HSE06 run on CsCl-type PY (remark: doubtful) finished: mean Fermi velocity = 5.129 10⁵ m/s
HSE06 run on BeSe2Zn (Cm), [010] axis strained uniaxially by +1.6% finished: calculated band gap = 3.5 eV
r2SCAN+D3(BJ) run on SiSe2 (Ibam), +1.5% uniaxial strain along [100], other dimensions held (remark: doubtful: it relaxed to a cell whose proportions differ from the given one's by over 8%) finished: hole mass (harmonic mean over directions) = 1.356 m_e, energy relative to the unstrained cell = 0.206 meV/atom, uniaxial stress, positive in tension = 0.206 GPa
PBEsol run on Al6As6GaIn3Sb4 (C2), [100] axis strained uniaxially by +2% finished: electron effective mass = 0.05 m_e
HSE06 run on FeHfLiO6Ti (R3) finished: formation energy = -2.8 eV/atom
PBEsol run on OSr (P63/mmc), +2% equibiaxial strain in (11-20) finished: hole mass (harmonic mean over directions) = 0.756 m_e, median energy of the optical transitions = 7.976 eV, energy relative to the unstrained cell = 7.567 meV/atom, mean in-plane stress, positive in tension = 3.728 GPa
r2SCAN run on NbSeTe3W (P3m1) finished: density of states within about 0.4 eV of the Fermi level = 0.462 states/eV per atom
HSE06 run on Pb2HgS2Cl2 (C2/m), +1% biaxial strain in the (001) plane finished: calculated smallest direct gap = 3.253 eV, energy relative to the unstrained cell = 0.800 meV/atom, mean in-plane stress, positive in tension = 0.483 GPa
GFN1-xTB (tight binding) run on ZrMo3S8 (Imm2), +1% biaxial strain in the (010) plane (remark: doubtful: it relaxed to a cell whose proportions differ from the given one's by over 8%) finished: energy relative to the unstrained cell = 2.032 meV/atom, mean in-plane stress, positive in tension = 1.687 GPa
SevenNet-l3i5 (machine-learned potential) run on C2LaZr (R-3m) (remark: without LO-TO splitting) finished: highest zone-center phonon = 537 cm-1
TASK run on Mg3Hg2SeTe4 (R3m), +1% biaxial strain in the (0001) plane finished: calculated smallest direct gap = 1.131 eV
PBE0-1/3 run on BiMn2Na3O6 (C2/m), pressurized to 10 GPa finished: magnetic moment = 0.0 μB/atom
rVV10 run on Se4Te2VW2 (P3m1) finished: formation energy = -0.3 eV/atom
MACE-MPA-0 (machine-learned potential) run on Ba3CaO9Si2 (P-3m1) finished: elastic constant C11 = 156.7 GPa, elastic constant C12 = 89.04 GPa, elastic constant C13 = 67.69 GPa, elastic constant C33 = 214.4 GPa, elastic constant C44 = 20.45 GPa
PBEsol run on Al2FeHg2Mn3 (Fmmm), keeping the Mn3FeZn2Al2 lattice finished: longitudinal speed of sound in a polycrystal = 5.774 km/s, transverse speed of sound in a polycrystal = 2.888 km/s, elastic Debye temperature = 414.9 K
PET-OMat-S (machine-learned potential) run on ZrNbV2N4 (P4/mmm) finished: lowest optical phonon at the zone centre (negative if imaginary) = -48.01 cm⁻¹